Calculated properties

Crystal	Space group	System	Theory	900 K Seebeck coefficient when doped to 1e+18 carriers per cubic centimeter [μV K⁻¹]	900 K Seebeck coefficient when doped to 1e+19 carriers per cubic centimeter [μV K⁻¹]	900 K Seebeck coefficient when doped to 1e+20 carriers per cubic centimeter [μV K⁻¹]	900 K Seebeck coefficient when doped to 1e+21 carriers per cubic centimeter [μV K⁻¹]
CsNaS	P4/nmm	p-type carriers	HSE06 with spin–orbit coupling	817	619	422	238